First-principles data

dissociative electron ionisation of an isolated Zr(SH)4 molecule into Zr(SH)3⁺, neutral SH and 2 outgoing electrons; B2GP-PLYP-D3(BJ)//ωB97X-D3(BJ) (remark: not checked against measurements); 0 K thermochemical threshold energy: 10.83 eV
hexagonal La2O3 (P-3m1), O-site vacancy, charge -1, spin 1/2, on the O site with 6 La at a mean 2.73 Å, about C3v symmetry, nucleus: La with 6 O at 2.37 to 2.85 Å, 3.72 Å from the atom with the most spin, mean of 3 alike; DD-PBE0 on HSE06 geometries (remark: this charge is never the stable one; the defect's images may have set the spin's place); Voronoi atomic spin population ρ: 0.078 electrons